When Sn2GeW3O15 [Cm] is calculated with PBEsol (remark: doubtful: the cell and its end members may not have kept one structure), the E_mix (ref. SnWO5 and GeWO5, both Cm) is -6.767 meV/atom.